Crystal; System; Method; Remark; Result
gaseous YH(NEtMe)2⁻; doublet, anion of: bis(ethylmethylamido)hydridoyttrium; ωB97X-D3(BJ); -; zero-point energy 6.056 eV
gaseous Fe(C6H6)(C4H6)⁻; doublet, anion of: (benzene)(butadiene)iron; ωB97X-D3(BJ); the ion is at best metastable; zero-point energy 5.093 eV
gaseous CrO2(OiPr)2⁺; doublet, cation of: diisopropoxodioxochromium; ωB97X-D3(BJ); the ion is at best metastable; zero-point energy 5.539 eV
gaseous ScH(NMe2)2⁻; doublet, anion of: bis(dimethylamido)hydridoscandium; ωB97X-D3(BJ); -; zero-point energy 4.508 eV
gaseous Si(OMe)3(acac)⁺; doublet, cation of: (acetylacetonato)trimethoxysilane; ωB97X-D3(BJ); -; zero-point energy 6.605 eV
gaseous Cr(C2H4)(CO)4; name: tetracarbonyl(ethylene)chromium; ωB97X-D3(BJ); -; zero-point energy 2.419 eV
gaseous Nb(tBu)F4⁺; doublet, cation of: (tert-butyl)tetrafluoroniobium; ωB97X-D3(BJ); the ion is at best metastable; zero-point energy 3.525 eV
gaseous Se(NH2)(OtBu)⁺; doublet, cation of: amido(tert-butoxo)selenium; ωB97X-D3(BJ); -; zero-point energy 4.139 eV
gaseous Ti(NHMe)(NMe2)3⁻; doublet, anion of: tris(dimethylamido)(methylamido)titanium; ωB97X-D3(BJ); -; zero-point energy 8.022 eV
gaseous SiH2(PH3)⁻; doublet, in loosely held pieces, anion of: dihydrido(phosphine)silicon; ωB97X-D3(BJ); -; "zero-point energy 0.994 eV; lowest harmonic wavenumber 56 cm-1; highest harmonic wavenumber 2460 cm-1"
gaseous La(NCO)3⁻; doublet, anion of: tris(isocyanato)lanthanum; ωB97X-D3(BJ); -; zero-point energy 1.022 eV
gaseous Mo(CO)5(NMe3)⁺; doublet, cation of: pentacarbonyl(trimethylamine)molybdenum; ωB97X-D3(BJ); -; zero-point energy 4.510 eV
gaseous BMe2(CH2SiMe3); name: dimethyl(trimethylsilylmethyl)borane; ωB97X-D3(BJ); -; zero-point energy 5.909 eV
gaseous TeCl(NHtBu); name: (tert-butylamido)chlorotellurium; ωB97X-D3(BJ); -; zero-point energy 3.820 eV
gaseous CrO2(NEtMe)2⁻; doublet, anion of: bis(ethylmethylamido)dioxochromium; ωB97X-D3(BJ); -; zero-point energy 6.181 eV
gaseous SbMe2(NEtMe); name: (ethylmethylamido)dimethylantimony; ωB97X-D3(BJ); -; zero-point energy 5.005 eV
gaseous ZrPh(OMe)3⁻; doublet, anion of: trimethoxo(phenyl)zirconium; ωB97X-D3(BJ); the ion is at best metastable; zero-point energy 5.766 eV
gaseous ScCl2(OtBu); name: (tert-butoxo)dichloroscandium; ωB97X-D3(BJ); -; zero-point energy 3.505 eV
gaseous Mn(CF3)(CO)5⁻; doublet, in loosely held pieces, anion of: pentacarbonyl(trifluoromethyl)manganese; ωB97X-D3(BJ); -; zero-point energy 1.435 eV
gaseous YCp2H⁻; doublet, anion of: bis(cyclopentadienyl)hydridoyttrium; ωB97X-D3(BJ); -; zero-point energy 4.686 eV
gaseous MnCp(CO)(OH2)⁺; sextet, cation of: aqua(carbonyl)(cyclopentadienyl)manganese; ωB97X-D3(BJ); -; zero-point energy 3.126 eV
gaseous SbMe2(OiPr)⁻; doublet, anion of: isopropoxodimethylantimony; ωB97X-D3(BJ); the ion is at best metastable; zero-point energy 4.581 eV
gaseous TaO(OH)(OtBu)2⁺; doublet, cation of: bis(tert-butoxo)(hydroxo)oxotantalum; ωB97X-D3(BJ); -; zero-point energy 7.288 eV
gaseous ScH(OiPr)2; name: hydridodiisopropoxoscandium; ωB97X-D3(BJ); -; zero-point energy 5.495 eV
gaseous CoCp(CO)(OH2)⁺; doublet, cation of: aqua(carbonyl)(cyclopentadienyl)cobalt; ωB97X-D3(BJ); -; zero-point energy 3.226 eV
gaseous Cr(CO)5(PH3)⁺; doublet, cation of: pentacarbonyl(phosphine)chromium; ωB97X-D3(BJ); -; zero-point energy 1.896 eV
gaseous Pt(CO)2(PMe3); name: dicarbonyl(trimethylphosphine)platinum; ωB97X-D3(BJ); -; zero-point energy 3.567 eV